## sodium gold lead selenide NaAuPbSe2 (space group P-1), neutral interstitial Se, supercell of 30 atoms
r2SCAN meta-GGA results
maximum host-atom displacement Δr_max: 0.980 Å

## Ca3Sn intermetallic (space group P63/m), neutral interstitial Ca, supercell of 24 atoms
r2SCAN meta-GGA results
remark: doubtful: the result may have an error that comes from the set-up or the analysis
maximum host-atom displacement Δr_max: 2.573 Å

## Ca3N (space group P63/mcm), neutral H interstitial, 24-atom cell
r2SCAN meta-GGA results
maximum host-atom displacement Δr_max: 0.124 Å

## MgRhNiIn (space group F-43m), neutral H interstitial, 32-atom cell
r2SCAN meta-GGA results
maximum host-atom displacement Δr_max: 0.094 Å

## titanium aluminum phosphide Ti6Al2P (space group P-62m), neutral missing Ti atom (13-fold site), supercell of 54 atoms
r2SCAN meta-GGA results
maximum host-atom displacement Δr_max: 0.217 Å

## Pb4Cd3SeTe6 (space group P-1), neutral H interstitial, supercell of 28 atoms
r2SCAN meta-GGA results
maximum host-atom displacement Δr_max: 0.360 Å

## cobalt manganese oxide CoMnO3 (space group R-3), neutral interstitial Mn, supercell of 40 atoms
r2SCAN meta-GGA results
maximum host-atom displacement Δr_max: 0.245 Å

## V2Mo7 (space group P-3m1), neutral N interstitial, 36-atom cell
r2SCAN meta-GGA results
maximum host-atom displacement Δr_max: 0.330 Å

## MgCd3Zn2O6 (space group Cm), neutral H interstitial, 24-atom cell
r2SCAN meta-GGA results
maximum host-atom displacement Δr_max: 0.455 Å

## Y4Ag intermetallic (space group I4/mmm), neutral interstitial Ag, supercell of 25 atoms
r2SCAN meta-GGA results
maximum host-atom displacement Δr_max: 1.031 Å

## indium gallium nitride In4GaN5 (space group Imm2), neutral H interstitial, supercell of 30 atoms
r2SCAN meta-GGA results
maximum host-atom displacement Δr_max: 0.569 Å

## BaB6 (space group Pm-3m), neutral B interstitial, 28-atom cell
DFT (PBEsol) results
maximum host-atom displacement Δr_max: 0.754 Å

## Ba4Ca3Mg intermetallic (space group P4/mmm), neutral H interstitial, supercell of 32 atoms
DFT (PBEsol) results
maximum host-atom displacement Δr_max: 0.147 Å

## Al8P7As (space group Pm), neutral interstitial As, supercell of 32 atoms
r2SCAN meta-GGA results
maximum host-atom displacement Δr_max: 0.834 Å

## tin germanide SnGe13 (space group P1), neutral interstitial Ge, supercell of 28 atoms
r2SCAN meta-GGA results
maximum host-atom displacement Δr_max: 0.193 Å

## Ta4WC2N3 (space group P3m1), neutral interstitial C, supercell of 40 atoms
r2SCAN meta-GGA results
maximum host-atom displacement Δr_max: 0.093 Å

## iridium rhodium cobalt oxide IrRh2CoO8 (space group Cmmm), neutral N interstitial, supercell of 24 atoms
DFT (PBEsol) results
maximum host-atom displacement Δr_max: 0.842 Å

## strontium scandium titanium oxide Sr2ScTiO6 (space group C2/m), neutral interstitial O, supercell of 30 atoms
r2SCAN meta-GGA results
maximum host-atom displacement Δr_max: 0.387 Å

## magnesium zirconium carbide MgZr3C2 (space group P63/mmc), neutral Ar interstitial, supercell of 36 atoms
r2SCAN meta-GGA results
maximum host-atom displacement Δr_max: 0.865 Å

## SrCaSn (space group P31m), neutral Sr interstitial, 27-atom cell
r2SCAN meta-GGA results
maximum host-atom displacement Δr_max: 2.294 Å

## Au5Ag4 intermetallic (space group I4/mmm), neutral interstitial Ag, supercell of 27 atoms
r2SCAN meta-GGA results
maximum host-atom displacement Δr_max: 0.407 Å

## W3MoS6Se2 (space group P-6m2), neutral S interstitial, 36-atom cell
r2SCAN+rVV10 results
maximum host-atom displacement Δr_max: 1.797 Å

## MnFeGa12 (space group Amm2), neutral Ga vacancy (next to 1 Fe, 9 Ga and 1 Mn), 28-atom cell
r2SCAN meta-GGA results
maximum host-atom displacement Δr_max: 2.598 Å

## Ti6Mo2SiC3 (space group C2), neutral missing Mo atom, supercell of 24 atoms
r2SCAN meta-GGA results
maximum host-atom displacement Δr_max: 2.219 Å

## zinc indium aluminum oxide Zn2In3AlO8 (space group R-3m), neutral interstitial O, supercell of 28 atoms
HSE06 hybrid DFT results
maximum host-atom displacement Δr_max: 0.631 Å

## yttrium scandium gallium nitride Y2Sc2GaN5 (space group R-3m), neutral interstitial Sc, supercell of 30 atoms
r2SCAN meta-GGA results
maximum host-atom displacement Δr_max: 0.833 Å

## niobium germanide Nb10Ge7 (space group P-31m), neutral missing Nb atom (site 1 of 3), supercell of 34 atoms
r2SCAN meta-GGA results
maximum host-atom displacement Δr_max: 0.101 Å

## Zr3Co2Zn (space group P4/mmm), neutral N interstitial, 24-atom cell
r2SCAN meta-GGA results
maximum host-atom displacement Δr_max: 0.311 Å

## Au3Cu13 (space group Amm2), neutral B interstitial, 32-atom cell
r2SCAN meta-GGA results
maximum host-atom displacement Δr_max: 0.266 Å

## Au2AgZn intermetallic (space group P4/mmm), neutral N interstitial, supercell of 32 atoms
r2SCAN meta-GGA results
maximum host-atom displacement Δr_max: 0.596 Å

## HfTiNi2Cu2Ga2 (space group P-4m2), neutral Hf-on-Cu antisite defect, supercell of 32 atoms
r2SCAN meta-GGA results
maximum host-atom displacement Δr_max: 0.141 Å

## Sc3RhPd2Ga3 intermetallic (space group P-62m), neutral H interstitial, supercell of 27 atoms
r2SCAN meta-GGA results
maximum host-atom displacement Δr_max: 0.143 Å